Computed values

Crystal & Case & Theory & Remark & Lower limit of log10 of the uptake rate on W(110) over that on Si3N4 (150 °C) & Lower limit of log10 of the uptake rate on W(110) over that on Si3N4 (250 °C) & Lower limit of log10 of the uptake rate on W(110) over that on Si3N4 (350 °C) & Upper limit of log10 of the uptake rate on W(110) over that on Si3N4 (150 °C) & Upper limit of log10 of the uptake rate on W(110) over that on Si3N4 (250 °C) & Upper limit of log10 of the uptake rate on W(110) over that on Si3N4 (350 °C) \\
\hline
clean W(110) vs. a-Si$_3$N$_4$ bearing 4.3 NH$_2$/nm² and 4.3 NH/nm² & initial uptake of trichloro(cyclopentadienyl)hafnium after the inhibitor aniline (100 Pa; a full layer wherever it stays), precursor gas at 10 Pa & transition-state theory on optB88-vdW//r²SCAN+rVV10 (no better than guessing on published processes) & r2SCAN+rVV10 missed its lab check on sticking probabilities; first steps on ideal surfaces, not a film's selectivity; one patch of a glass that a learned potential made; the limits are for a further step that takes 1 s or no time; the slab has a lower form; this approach missed its lab check on selectivity; uptake on W(110) may be too high & -2.3 & -1.8 & -1.2 & 0.4 & 1.5 & 2.1 \\